elementary step HCOOH* ⟶ CHOH* + O* on a Ru(0001) surface precovered with 4-isopropyltoluene at 0.6 nm⁻², 1.59 nm² cell, cymene: p-cymene by rev-vdW-DF2 => O-C distance in the transition state (breaking bond) 1.77 Å, magnitude of the transition state's imaginary frequency (rigid slab) 291 cm-1, net Bader charge on the adsorbate in the transition state -0.69 e, zero-point correction to the forward barrier -0.03 eV
dissociation of adsorbed OCCH<sub>2</sub>CC(O)O into adsorbed CCH<sub>2</sub>CC(O)O and O on Ir(100) by rev-vdW-DF2 => O-C distance in the transition state (breaking bond) 1.89 Å, magnitude of the transition state's imaginary frequency (rigid slab) 434 cm-1, net Bader charge on the adsorbate in the transition state -1.44 e, zero-point correction to the forward barrier -0.06 eV